DFT results

Calculations on gaseous SeBr3⁺ (singlet, cation of: selenium tribromide) with ωB97X-D3(BJ) yield a Hirshfeld charge of the selenium atom of 0.49 e and a net charge on each Br atom from Hirshfeld population analysis of 0.17 e. With ωB97X-D3(BJ), we obtain for gaseous SeOF3 (name: trifluorooxoselenium) a Hirshfeld charge of the selenium atom of 0.72 e, a Hirshfeld charge of the oxygen atom of -0.28 e, an algebraically smallest Hirshfeld charge of an individual fluorine atom of -0.16 e, a highest net charge on an individual fluorine atom from Hirshfeld population analysis of -0.12 e, a Hirshfeld spin population ρ_spin(Se) of 0.34 and a Hirshfeld spin population ρ_spin(O) of 0.17.